## V2AlC [P63/mmc], manganese diffusion by exchange with a vacancy, Al-site substitutional–vacancy pair, vacancy also on the Al site
RPBE on r2SCAN geometries results
μ(Mn) in the lowest-energy state: 3.17 Bohr magnetons